Computed values

Formula, Symmetry, System, Theory, Remark, Isotropic ²⁷Al hyperfine coupling a [MHz], Axial ²⁷Al hyperfine coupling b (A∥ = a + 2b) [MHz]
alpha-Al2O3, No. 167, "complex of the Al vacancy and Al-site Si, charge 0, spin 1, about C1 symmetry, nucleus: Al with 6 O at 1.84 to 1.99 Å, 1.87 Å from the atom with the most spin, mean of 2 alike", HSE06, the isotropic part lacks core polarization, -9.70, 0.65
wurtzite AlN, No. 186, "N-site Si, charge +2, spin 3/2, about C3v symmetry, nucleus: Al with 4 N at 1.85 to 1.94 Å and 1 Al at 2.61 Å, 4.6 Å from the atom with the most spin, mean of 3 alike", PBEsol on HSE06 geometries, the isotropic part lacks core polarization, 4.54, 0.85